Q: What does harmonic transition-state theory on r2SCAN+rVV10//rev-vdW-DF2 give for the reaction Rh(CH2CHCHCH2)(Cp)* → Rh(CH2CHCHCH2)* + (Cp)* on Rh(111) precovered with 10.2 O per nm² (1.57 nm² cell) (remark: the same calculation in rev-vdW-DF2 missed its lab check on clean surfaces' barriers; the saddle has no imaginary mode on a rigid slab; the slab's lower magnetic state isn't used; may be too fast, as any rise to the separated fragments isn't counted)?
A: The decadic logarithm of the reactive sticking coefficient at 300 °C in the absence of blocking by the layer is 0.0.

Task: estimate the harmonic transition-state theory on RPBE//rev-vdW-DF2 result for HCOOH* dissociation to COOH* + H* on CO/Ru(0001) with 5.9 CO species/nm² (slab area 1.02 × 10⁻¹⁴ cm² per cell) (remark: the barrier may be too high, as the path starts above the reactants' lowest state; any barrier to entering the layer is left out).
Answer: decadic logarithm of the reactive sticking coefficient at 300 °C in the absence of blocking by the layer -10.5